Calculations on a (110)-oriented surface of monoclinic In₅S₇ (indium sulfide) [C2/m, No. 12] (d_slab = 7.2 Å) with hybrid DFT (HSE06) yield an E_vac − E_VBM of 5.2 eV. Calculations on trigonal PtKO₆I(112̄0) surface [P312, No. 149] (d_slab = 10.4 Å) with r²SCAN+D3(BJ)-ATM yield an EA of 5.4 eV. Calculations on P substituting for O (site 1 of 3) in LaB3O6 [C2/c] (1 in 36) with DFT (r2SCAN) (remark: doubtful: the cell isn't fully relaxed) yield a total spin magnetic moment of the cell of 1 Bohr magnetons and a highest spin moment of any atom of 0.298 Bohr magnetons. With TM, we obtain for a (001) thin film of intermetallic WMoIrAg (thickness ≈ 10 Å, indices referred to the ordered cell, Ru substituted for the outermost Mo) a D(E) averaged from about 0.2 eV below to about 0.2 eV above EF of 1.143 states/eV per atom.